Calculated properties

| Compound | Symmetry | Method | Transverse wave speed c$_{T}$ in a polycrystalline solid [km/s] | θ$_{D}$ from elastic constants [K] |
|---|---|---|---|---|
| InPS$_{4}$Zn | Imma | PBEsol | 2.724 | 336.6 |
| Bi2AlO4F | C2/m | PBEsol | 1.894 | 258.9 |